First-principles data

When the (11-20) surface plane of ordered Ba0.5Sr0.5F2 in R-3m, rhombohedral (6.4 Å film) is calculated with DFT-PBE, the EA is 0.98 eV.
When the (001) surface plane of tetragonal magnesium fluoride (7.5 Å film) is calculated with DFT (r2SCAN), the EA is 1.27 eV.
When an isolated sheet of triarsenic acid (H5As3O10) in P-1, triclinic (2 layers) is calculated with rev-vdW-DF2, the EA is 4.50 eV.
We ran DFT (LDA) on the (10-10) surface plane of ordered Mg0.5Zn0.5Se in P63mc, hexagonal (10.8 Å film) and found that its EA is 4.39 eV.
When an isolated sheet of WMoSe3S is calculated with DFT-PBEsol (remark: doubtful), the EA is 3.58 eV.
When a sheet of WMoSTe3 in Pmc21 (1 layer) is calculated with DFT (LDA) (remark: doubtful), the EA is 3.84 eV.
When the (11-20) surface of KO3Cl phase II in R3m (17.1 Å film) is calculated with optB86b-vdW, the EA is 1.54 eV.
We ran DFT (r2SCAN) on the (010) surface of GaAl2P2As in Imm2 (11.7 Å film) and found that its EA is 4.24 eV.